Within PET-OMAD-S+D3(BJ) (machine-learned potential), monoclinic BiSbSeTe2 in P2/m, #10 is found to have a bulk modulus B of 46 GPa.

trigonal BaCaAu2Ag2 in P-3m1, #164 was studied in r²SCAN, where its average volume per atom equals 25.7 Å³ per atom.

Zn3PI3 in Pm was studied in PET-OMAD-S (machine-learned potential) (remark: without LO-TO splitting), where its highest optical phonon frequency at Γ equals 381 cm-1.

tetragonal thorium nitride bromide in P4/nmm, #129 (-1% equibiaxial strain in (001)) was studied in r²SCAN, where its energy relative to the unstrained structure equals 1.932 meV per atom and its ⟨σ_∥⟩ (tension positive) equals -1.410 GPa.